First-principles data

InTaO4 (001) surface (space group C2/m), 19.9 Å thick film | r2SCAN | ionization potential (IP) 8.48 eV
LuInI6 (space group C2), sheet, 1 layer | LDA | ionization potential (IP) 6.63 eV